r2SCAN+rVV10 with PBEsol's Born charges and ε∞ predicts that Ruddlesden-Popper Sr4Ti3O10 with 2 Zr for Ti in 2 formula units (lowest arrangement found, stress-free, space group P21/c, the ideal Ruddlesden-Popper cell's axes a ≤ b, single domain at 0 K and fixed strain) (remark: this method missed its lab check; the Ruddlesden-Popper cell can't hold tilts that may lower it; functionals disagree over twofold along one direction) has a lowest principal static k-value of 27.4, an intermediate principal component of the diagonalized static dielectric tensor of 166 and a static dielectric constant κ along the highest-permittivity principal axis of 223.
ωB97M-V/SMD//B3LYP-D4 with 12 explicit outer waters gives the reaction [Mn(H2O)6]³⁺ + C2H4NO2⁻ ⇌ [Mn(C2H5NO2)(OH)(H2O)4]²⁺ + H2O in aqueous solution (ligand, in any protonation state: glycinate) (remark: this method missed its lab check; the method's mean absolute error on like measurements is 2.5 log units) a log₁₀ K_bind (25 °C) of 13.2 and a standard Gibbs free energy of reaction at 25 °C of -75.6 kJ/mol.